{"formula": "(100)-oriented IrPtO4 surface", "sg": "Cmmm", "case": "6.4 Å film", "xc": "PBE", "surface energy per unit area [J m-2]": 0.7}